A nearest-neighbor As_Ge–C_Ge pair in germanium (Ge) (spin-polarized, total moment 0 μB at charge state +1 and 1 μB at charge state 0) was studied in HSE06 (remark: a lower electronic state was found; the pair isn't bound at some charges; such barriers missed their lab check, and real ones can be far lower), where its classical barrier for hole capture at charge state 0 (configuration-coordinate diagram) equals 0.05 eV.

Within r²SCAN+rVV10, the ligand transfer F* + SiCl4 → Cl* + SiFCl3, which hands Cl to a top In atom (originally bonded to 6 F; already with 2 Cl in place of as many F) on InF₃ (01-12) surface (1.17 nm² supercell) (remark: the saddle covers only a later part of the step) is found to have a Bader atomic charge of the reacting indium atom in the transition-state structure of 2.06 e, a Bader atomic charge of the reacting fluorine atom in the transition-state structure of -0.87 e, a Bader atomic charge of the reacting silicon atom in the transition-state structure of 3.06 e and a Bader atomic charge of the reacting chlorine atom in the transition-state structure of -0.64 e.

Within PBEsol, a H adatom on Ag(100) (remark: the same calculation in r2SCAN+rVV10 missed its lab check on barriers) is found to have a minimum activation energy for surface diffusion by hopping of 0.114 eV.

an adlayer of AlCl on Al-terminated NiAl(100) (1.0 nm² cell) was studied in optB88-vdW//rev-vdW-DF2 (remark: not checked against measurements; at best metastable in rev-vdW-DF2; a forced packing, past saturation), where its average binding energy per adsorbate at 12.1 per nm², with negative meaning bound equals -1.41 eV.

Within PBEsol, RP-phase Sr₅Ti₄O₁₃ with 4 Pb_Sr per 2 f.u. (lowest-energy configuration found, zero stress, SG P-1, ideal RP-cell axes a ≤ b) (remark: not checked against measurements) is found to have a cell length a of 3.881 Å, a b lattice parameter of 3.954 Å, a lattice parameter c of 36.036 Å, a V/Z of 276.00 Å3, an average cation–anion–cation bond angle between linked octahedra of 170.7 ° and a maximum lattice angle deviation from 90° of 3.3 °.

Vacancy-assisted silicon migration in hafnium monocarbide (HfC) (Fm-3m, No. 225) (substituting for C, as a complex with a vacant C site) was studied in optB86b-vdW on r²SCAN geometries (remark: not checked against measurements), where its solute–vacancy binding energy (positive = attractive) equals 0.13 eV.

Within PBEsol on HSE06 geometries, a nearest-neighbor W_Hf–Zr_Hf pair in monoclinic hafnium dioxide (charge +1, spin 1/2, about C1 symmetry, nucleus: Hf with 7 O at 2.04 to 2.23 Å, 3.42 Å from the atom with the most spin) (remark: hardly checked against measurements for such a metal; the isotropic part lacks core polarization) is found to have a ¹⁷⁷Hf Fermi contact hyperfine interaction of 30.6 MHz and a dipolar ¹⁷⁷Hf hyperfine coupling constant T (A∥ = a_iso + 2T) of 1.14 MHz.

α-In₂Se₃-type monolayer AlGaSe₃ (Se-Al-Se-Ga-Se, bottom to top) (reversed form (fourfold metal above) on the polar form's lattice, polar form being the one with its fourfold metal below) was studied in PBEsol (remark: not checked against measurements), where its total-energy difference E − E(polar) equals -390.00 meV per 5-atom cell and its electrostatic potential step ΔV (upper minus lower vacuum) equals 1.613 V.

the elementary step CH₃CH(CH₃)OH* → CH₃CH(CH₂)OH* + H* on CH₂CHCH₂-covered Ru(0001) with 2.9 preadsorbed CH₂CHCH₂ per nm² (supercell area of 1.02 nm²) was studied in RPBE//rev-vdW-DF2 (remark: the reactant is unbound in this method, so this means little), where its activation energy from the adsorbed reactant equals 1.22 eV.

the surface reaction MoOCl₄* → MoCl₄* + O* on silicon-terminated Mo₃Si(110) precovered with 5.9 CH₃/nm² (supercell area of 1.35 nm²) was studied in rev-vdW-DF2 (remark: the layer rearranges into a higher form than its reference, and a lower one may exist), where its Mo-O separation at the saddle point for the dissociating bond equals 2.82 Å, its magnitude of the imaginary vibrational wavenumber at the saddle point, slab kept rigid equals 138 cm-1, its net Bader charge of the adsorbate at the transition state equals -2.40 e and its zero-point energy correction to the forward activation energy equals -0.02 eV.

Within RPBE, tungsten impurity at the CSL Σ9 (221)[1-10] symmetric tilt boundary in fcc iridium (solute concentration at the boundary of 1 atom/0.89 nm²) (remark: the same calculation in r2SCAN missed its lab check) is found to have an E_seg at the most favorable segregation site, relative to a substitutional site in bulk Ir (negative if bound) of -0.19 eV.

Within rev-vdW-DF2, Si2Cl6 adsorbed on Si-terminated IrSi(011) (axes b < a < c) precovered with 7.6 Si per nm² (1.57 nm² cell) is found to have a net Bader charge of the adsorbate of -0.09 e, a work function change upon adsorption, ΔΦ of 0.00 eV and a highest-frequency harmonic mode of the adsorbate of 582 cm-1.

interstitial O near the a-Al₂O₃/a-In₃GaZn₂O₈ interface (in a-In₃GaZn₂O₈ 2.4 Å from interface 1, nearest neighbours 2 Ga + 1 O when q = +2, 2 Ga + 1 Zn when q = -2) was studied in TASK (remark: one site in one model; shallow levels aren't counted; the defect moves or rebonds away from this site; its depth differs with its charge), where its stable charge state at the VBM of amorphous In₃GaZn₂O₈ equals 1 e and its most stable charge state when EF lies at the CBM of a-In₃GaZn₂O₈ equals -2 e.

A nearest-neighbor Sc_Al–Zr_Al pair in aluminium nitride (AlN) (charge -1, spin 1, about Cs symmetry, nucleus: Al with 4 N at 1.83 to 1.90 Å, 3.24 Å from the atom with the most spin, mean of 2 alike) was studied in PBEsol on HSE06 geometries (remark: the isotropic part lacks core polarization), where its ²⁷Al isotropic hyperfine coupling constant equals 12.0 MHz and its axial part b of the aluminum-27 hyperfine interaction (A∥ = A_iso + 2b) equals 0.69 MHz.

Within LAK ΔSCF on r²SCAN geometries, a Zn atom (with a share of the trapped electrons; neighbours O at 1.95 and 2.13 Å; H at 1.64 Å; nearest metal Zn at 2.40 Å; 1.6 Å from the defect) at an O vacancy holding one H (charge -1; as H on metal; the missing O was bonded to 1 Ga and 3 Zn; nearest metals Zn at 1.6 Å, Zn at 2.2 Å, Zn at 2.2 Å, Ga at 2.3 Å and Zn at 3.3 Å) in amorphous Ga-Zn mixed oxide with a molar Ga-to-Zn ratio of 1:5 (remark: not checked against measurements; a learned potential made the glass; it may ionize in a larger cell; metals trap two of the electrons, and in HSE06 such forms are almost never as stable as charge +1; without the cell's charged background, about 0.2 eV higher per unit of positive charge) is found to have a Zn 2p core-level shift (CLS) from the mean Zn binding energy in the pristine film of 0.09 eV.

Sc_Si in disilicon dinitride oxide (Si₂N₂O) (Cmc2₁, No. 36) (spin-polarized, total moment 1 μB at charge state 0 and 0 μB at charge state -1) was studied in DD-r²SCAN (remark: such barriers missed their lab check, and real ones can be far lower), where its Marcus barrier for hole capture in charge state -1 equals 0.07 eV.

H interstitial near the interface of SiO₂ on Si(001) at −1.5% biaxial strain (1.4 Å into the amorphous SiO2 from interface 1, bonded to 1 Si at charge +1, bonded to 1 O at charge -1, Fermi level at the VBM of Si, against H2 molecules) was studied in HISS (remark: one site in one model; not checked against measurements), where its E_f (q = +1) equals -0.86 eV.

A surface Pt atom (bonded to 9 Pt, and to Co of the adsorbate; level with the adsorbate-free surface's top heavy atom; one of 2 alike) beside the adsorbed product of the step Co(C5H5)(CO)* → Co(C5H5)* + CO* (earlier: CoCp(CO)2 dissociates at its bond to CO) on adsorbate-free Pt (111) facet (adsorption density 0.94 nm⁻²) was studied in PBEsol ΔSCF on r²SCAN+rVV10 geometries (remark: its lab check passed, but had no case like this; the program warned about the relaxation's electronic state; the product may have lower forms), where its Pt 4f7/2 core-level binding energy (CLBE, Fermi-level reference, aligned to one measured peak) equals 71.06 eV and its Pt 4f7/2 CLS relative to the substrate component equals 0.00 eV.

Within HSE06, Sc_C in cubic diamond (carbon) (spin-polarized, total moment 0 μB at charge state +1 and 1 μB at charge state 0) (remark: the spin is unsure; may be a broken-symmetry spin state) is found to have a generalised configuration coordinate offset ΔQ between the +1 and 0 charge states of 1.00 amu^½ Å and a largest atomic displacement between the +1 and 0 charge states of 0.13 Å.

the Si/Ti-terminated C54-TiSi₂(131) surface with one top-plane Ti atom replaced by Ni (shortest axis a, longest axis c) was studied in RPBE on rescaled rev-vdW-DF2 geometries (remark: the same calculation in rev-vdW-DF2 missed its lab check on pure metals), where its energy change on replacing one Ti with Ni (solid Ti and ferromagnetic solid Ni reservoirs) equals -0.03 eV and its impurity segregation energy, E(this site) − E(same site type 4.6 Å deep) equals -1.65 eV.

A nearest-neighbor Be_Si–Mg_Si pair in 4H-carborundum (4H polytype, charge 0, spin 1, on the hexagonal site of Si and the hexagonal site of Si, about C1 symmetry, nucleus: Mg with 4 C at 2.13 to 2.16 Å, part of the defect, 2.13 Å from the atom with the most spin) was studied in PBEsol on HSE06 geometries (remark: may be spin-contaminated; the isotropic part lacks core polarization), where its isotropic HFCC of magnesium-25 equals 3.68 MHz and its b(²⁵Mg) = (A∥ − a)/2 equals 1.04 MHz.

Within ωB97X-D3(BJ), gaseous WH2(CH3C(O)O)Cp is found to have a μ of 1.95 D.

Within HSE06 on r²SCAN+rVV10 geometries, rock salt Al0.67Sc0.33N with Mg on 4.17% of the cation sites and Si on 4.17% of the cation sites (stress-free, one quasi-random Al28Sc16Si2Mg2N48 cell) (remark: the same calculation in r2SCAN+rVV10 missed its lab check) is found to have an energy relative to the wurtzite phase of 120.9 meV per formula unit.

Rh(cyclo[CH₂CH₂CHCHCH₂CHCHCH])(EtCp) adsorbed on Rh(100) was studied in RPBE//rev-vdW-DF2 (remark: the same calculation in rev-vdW-DF2 missed its lab check; a bond is so stretched that an adsorbate may be little more than its pieces), where its energy of formation from Rh(s), CH₄(g) and H₂(g) equals 17.11 eV.